Simulation summary

According to PBEsol on HSE06 geometries, the In vacancy next to O-site N in bixbyite In<sub>2</sub>O<sub>3</sub> (q = +1, S = 1/2, 6-fold coordinated In site with a mean O–In distance of 2.19 Å, approximate C1 symmetry) (remark: this charge is never the stable one) has an integrated spin density summed over all In sites of 0.08 electrons, an integrated spin density summed over all N sites of 0.58 electrons and an integrated spin density summed over all O sites of 0.34 electrons.